* Y3SiF5 (P-62m), neutral Y vacancy, 27-atom cell: DFT (PBEsol) (remark: doubtful) net spin magnetization integrated over the cell 1.001 μB
* rutile-type zirconium oxide (P42/mnm), F incorporated on the O sublattice, 12.5% F doping, +1% biaxial strain in the (001) plane: DFT-LDA (remark: doubtful) net spin magnetization integrated over the cell 0.398 μB, largest local magnetic moment (spin contribution) 0.171 μB
* triclinic Hf1 S7 Se3 Sn4 (P1), As incorporated on the Se sublattice (site 1 of 3), sublattice concentration 1/6: DFT (PBE) (remark: doubtful) net spin magnetization integrated over the cell 0.000 μB, largest local magnetic moment (spin contribution) 0.000 μB
* trigonal Mo2 S1 Se3 (P3m1), Sb incorporated on the Mo sublattice (next to 6 Se), sublattice concentration 1/8: DFT-LDA (remark: doubtful: the moment doesn't fit the electron count, so bands are partly filled on this k-mesh) net spin magnetization integrated over the cell 0.884 μB, largest local magnetic moment (spin contribution) 0.188 μB